Computed values

## LiAcSbH (P3m1, trigonal), neutral actinium vacancy, 32 atoms per supercell
DFT-PBEsol results
remark: doubtful
net spin moment of the cell: 0.161 μB
largest spin moment on one atom: 0.011 μB

## rutile SnO2 (P42/mnm), Au substituting for Sn, 1 in 8
r²SCAN+rVV10 results
remark: doubtful
net spin moment of the cell: 0.500 μB
largest spin moment on one atom: 0.210 μB

## K₂H₂VOF₅ (C2/c, monoclinic), neutral vanadium vacancy, 44 atoms per supercell
r²SCAN+D3(BJ) results
net spin moment of the cell: 3 μB
largest spin moment on one atom: 0.831 μB

## Te4O9 (R-3), Mn substituting for Te (4-fold site), 1 in 8
r²SCAN+rVV10 results
net spin moment of the cell: 3 μB
largest spin moment on one atom: 2.757 μB